According to PBEsol, the (001) surface of rutile VO2 (space group P42/mnm) (7.0 Å film) has a net magnetic moment μ of 0.20 μB per atom.

According to PBEsol, the (010) surface of CeLaAl2Si2 (space group Imm2) (4.3 Å film) has a net magnetic moment μ of 0.24 μB per atom.

At the TPSS level, TiMo2IrO8 (space group P2/m, No. 10) shows a net magnetic moment μ of 0.25 μB per atom.

At the PBEsol level, the (11-20) surface of CrSe (space group P6_3/mmc, No. 194) (7.4 Å thin film) (remark: not the ground state) shows a net magnetic moment μ of 1.70 μB per atom.

At the PBEsol level, the (100) surface of EuRh2As2 (space group I4/mmm, No. 139) (4.0 Å thin film) shows a net magnetic moment μ of 1.35 μB per atom.

According to optB88-vdW, the (100) surface of O'3-NaNiO2 (space group C2/m, No. 12) (10.1 Å thin film) has a net magnetic moment μ of 0.25 μB per atom.

According to PBE, the (001) surface of NaGdO2 (space group I4_1/amd, No. 141) (5.3 Å thin film) has a net magnetic moment μ of 1.75 μB per atom.

At the PBEsol level, the (100) surface of ZrTiCoSi2 (space group I-4m2, No. 119) (7.6 Å thin film) shows a net magnetic moment μ of 0.15 μB per atom.